Computed values

When La4Ga2Sn3Ge3 in C2 is calculated with DFT (r2SCAN), the formation energy is -0.7 eV per atom.

When Co$_3$NiCu$_8$ in P$\bar{3}$m1, No. 164 is calculated with DFT (r2SCAN), the formation energy is 0.1 eV per atom.

When W$_3$Ti in Pm$\bar{3}$n, No. 223 is calculated with DFT (PBEsol), the formation energy is 0.1 eV per atom.

When SrIn2PbCl6 in R3 is calculated with vdW-DF, the formation energy is -1.8 eV per atom.

When Si$_3$P$_4$ in Fd$\bar{3}$m, No. 227 is calculated with optB86b-vdW (remark: doubtful: it includes the strain energy of another functional's geometry), the formation energy is 0.0 eV per atom.

When AgCu$_2$Sn$_2$ in P$\bar{6}$m2, No. 187 is calculated with DFT (PBEsol), the formation energy is 0.2 eV per atom.

When Na₂LiInBrCl₅ in P1 is calculated with PET-MAD-S 1.6 (machine-learned potential), the formation energy is -1.8 eV per atom.

We ran AM05 on BaYAgS$_2$Se in Cmcm, No. 63 (remark: doubtful: it includes the strain energy of another functional's geometry) and found that its formation energy is -1.7 eV per atom.